First-principles data

PBEsol gives a (100) slab of SmPtSi (space group I4<sub>1</sub>md, #109) (film 4.2 angstroms in thickness) a DOS within ~0.2 eV of E<sub>F</sub> of 3.717 states/eV per atom, a spin polarisation in the vicinity of the Fermi level of 88.15 % and a maximum spin magnetic moment on a single atom of 5.654 μ_B. PBEsol predicts that the (10-11) surface of Hf2S (space group P63/mmc) (11.2 Å film) has a DOS within ~0.2 eV of E<sub>F</sub> of 0.692 states/eV per atom. r2SCAN-L predicts that Ag<sub>3</sub>Zn<sub>4</sub>Al<sub>2</sub> (space group C2/m, #12) has a DOS within ~0.4 eV of E<sub>F</sub> of 0.281 states/eV per atom. HSE06 gives the (010) surface of KMnF4 (space group P21/c) (7.7 Å film) a mean nearest-neighbour (NN) spacing of 1.960 Å, a film thickness (nucleus to nucleus) of 7.188 Å and a minimum atomic pair distance r<sub>min</sub> of 1.796 Å. PBEsol gives the (110) surface of Ge (space group P42/mnm) (9.2 Å film, hydrogen-capped) a calculated bandgap of 1.5 eV. HISS predicts that a (11-20) slab of TlCdSbBr<sub>6</sub> (space group P312, #149) (film 10.7 angstroms in thickness) has a calculated minimum direct band gap of 4.018 eV. r2SCAN gives Sn incorporated on the Zr sublattice (SnZr) (site 2 of 2) in Zr<sub>4</sub>InC<sub>2</sub>Se (space group P-6m2, #187) (1 out of 16) an a-axis lattice constant of 3.421 Å, a unit cell dimension c of 13.83 Å, an average distance from the dopant site to its 3 nearest neighbors of 2.487 Å and a per-atom volume change ΔV/V<sub>0</sub> of 0.177 %. TASK predicts that a (11-20) slab of TaAlN<sub>2</sub> (space group P3m1, #156) (film 9.3 angstroms in thickness) has a calculated minimum direct band gap of 0.691 eV.